DFT results

crystal & case & method & remark & result \\
\hline
amorphous multicomponent oxide with In, Ga and Zn cations in a mole ratio of 3:2:1 & O atom (neighbours Ga at 1.83 Å (which has 2 O), Ga at 1.87 Å (4 O), Ga at 1.90 Å (5 O); 2.84 Å from the defect) at an O vacancy holding one H (charge 0; as H on metal; the missing O was bonded to 2 In and 1 Ga; nearest metals Ga at 1.9 Å, In at 2.0 Å, In at 2.3 Å, Ga at 3.3 Å and Zn at 3.4 Å) & HSE06 on r2SCAN geometries & a learned potential made the glass; it may ionize in a larger cell; this form is never the stable one in HSE06 & N$_s$↑ − N$_s$↓ in the atom's PAW sphere 0.007 electrons; atomic p spin population (PAW sphere) 0.060 electrons \\
an O vacancy near the interface of amorphous Al2O3 on amorphous In3GaZn2O8 & 1.4 Å into the amorphous Al2O3 from interface 2, total charge +1, reaction: H in the O vacancy → the vacancy + H on a nearby anion & r2SCAN & one path at one site in one model; the products have a lower arrangement; only H's modes are counted; not checked against measurements & zero-point energy contribution to the forward reaction barrier for hydrogen (¹H) -0.043 eV; ZPE correction to E$_a$,fwd with D in place of H -0.030 eV; ZPE correction to the reverse activation energy (H) -0.145 eV; ΔE$_{ZPE}$,rev (D) -0.103 eV; zero-point vibrational energy (ZPVE) correction to the energy of reaction, with H 0.102 eV; reaction-energy shift from zero-point motion for ²H 0.072 eV \\
wurtzite AlN co-doped with Mg (16.7% of cation sites) and Si (16.7% of cation sites) & (0001) film, -3% epitaxial strain, one Al$_{32}$Mg$_8$Si$_8$N$_{48}$ SQS supercell, single-domain state & r2SCAN & not checked against measurements & elastic tensor component C$_{11}$ 431 GPa; elastic tensor component C$_{12}$ 175 GPa; elastic tensor component C$_{13}$ 108 GPa; elastic tensor component C$_{33}$ 426 GPa; elastic tensor component C$_{44}$ 101 GPa \\
reaction Al(CH3CH(CH2)CH3)(N(CH3)2)* → Al(N(CH3)2)* + CH3CH(CH2)CH3* on Al-terminated Al3Ti(110) & - & r2SCAN+rVV10//rev-vdW-DF2 & the same calculation in rev-vdW-DF2 missed its lab check; the top lies below the separated reactants or products & activation barrier relative to the adsorbed reactant 0.91 eV \\
hydroxylated α-quartz SiO$_2$(0001) (9.7 geminal silanols/nm²) & etch step (*O)SiF3 + COF2(g) → *OCOF + SiF4(g) (COF2 breaking the last Si-O back bond; once the site has reacted with 1 HF), simulation cell of 1.44 nm² & transition-state theory on RPBE//r2SCAN+rVV10 & r2SCAN+rVV10 missed its lab check on barriers & common logarithm of the rate in s⁻¹ per empty site for crossing the barrier from the gas at 1 Torr and 25 °C -69.7; common logarithm of the rate in s⁻¹ per empty site for crossing the barrier from the gas at 1 Torr and 250 °C -40.2; common logarithm of the rate in s⁻¹ per empty site for crossing the barrier from the gas at 1 Torr and 600 °C -24.3 \\
a bilayer of WSSe (Se-W-S from the bottom) on WSSe (S-W-Se from the bottom) in AbA AcA stacking & sites lettered from the bottom, anions in capitals & r2SCAN+rVV10 & not checked against measurements & total energy relative to the AbA BaB configuration 68.14 meV per unit cell; van der Waals gap (distance between facing atomic planes) 3.857 angstrom \\
gas-phase dissociative ionization e⁻ + Mg(NH2)(OtBu) → Mg(NH2) + OtBu⁺ (rearranged) + 2 e⁻ & - & ωB97M-V//ωB97X-D3(BJ) & not checked against measurements & thermochemical threshold at 0 K 10.07 eV \\
silicon-I & $\mathrm{Mn_{Si}}$ center, global-minimum configuration found for each charge state & r2SCAN & - & lowest principal value of the force dipole tensor at defect charge q = 0 (positive when it dilates the crystal) -0.7 eV; middle principal value of the elastic dipole tensor P$_{ij}$ at q = 0 (positive = expands the crystal) -0.7 eV; maximum eigenvalue of the elastic dipole tensor P$_{ij}$ for q = 0 (positive = expansive) 6.7 eV \\